First-principles data

At the r2SCAN level, Mg4Zr (I4/mmm) shows a bulk modulus B_0 of 50 GPa.
According to r2SCAN, BaNi2P3 (No. 63) has a bulk modulus B_0 of 60 GPa.
At the r2SCAN level, Sc8Ag2Sn (C2/m) shows a bulk modulus B_0 of 68 GPa.
According to r2SCAN+rVV10, La6CrGe2Se14 (No. 1) has a bulk modulus B_0 of 57 GPa.
At the r2SCAN level, ZrNi2Ga3 (No. 191) shows a bulk modulus B_0 of 154 GPa.
At the r2SCAN level, CaMg9Pd3 (No. 12) shows a bulk modulus B_0 of 57 GPa.
According to r2SCAN, Y2Pt3Cu (No. 194) has a bulk modulus B_0 of 156 GPa.
At the r2SCAN level, CdGe2O5 (No. 2) shows a bulk modulus B_0 of 139 GPa.